Simulation summary

Task: estimate the HSE06 result for a neutral nickel antisite on the yttrium site in half-Heusler YNiBi (periodic cell with 24 atoms) (remark: doubtful: the step to a band edge, which was taken from another method's bands, may not hold here).
Answer: calculated HOMO-LUMO energy gap ΔE_HL 0.000 eV

Q: What does PET-OMat-S (machine-learned potential) give for Hf4Al2CN (#164)?
A: The B_0 is 142 GPa.